r2SCAN run on Nb (space group Im-3m), vacancy-mediated titanium diffusion, occupying the Nb lattice site, associated with a missing Nb atom (remark: this method missed its lab check on differences between solutes) finished: Q with thermal equilibrium vacancies = 3.23 eV, activation energy of diffusion at a fixed vacancy concentration = 0.44 eV